Calculated properties

crystal, symmetry, case, method, remark, result
alpha-quartz SiO2, P3221, "Hf on Si's site next to interstitial F, net spin 1 μB at charge 0 and 0 μB at charge -1, in a metastable form at charge 0", DD-r2SCAN, "from an extrapolated curve; such barriers missed their lab check, and real ones can be far lower", "hole capture barrier Eb (classical, CCD, initial charge state q = -1) 0.43 eV"
zinc-blende GaSb, F-43m, "vacancy of Sb, net spin 0 μB at charge +1 and 1 μB at charge 0", DFT-HSE06, "one charge is never the lowest (negative U); the carrier changes its orbital on the way; one vibration describes it poorly; such barriers missed their lab check, and real ones can be far lower", "classical barrier for electron capture at charge state +1 (configuration-coordinate diagram) 0.02 eV; Marcus barrier for conduction-band electron capture by the +1 charge state 0.00 eV; hole capture barrier Eb (classical, CCD, initial charge state q = 0) 0.01 eV; Marcus barrier height for hole trapping at the defect with charge 0 0.01 eV"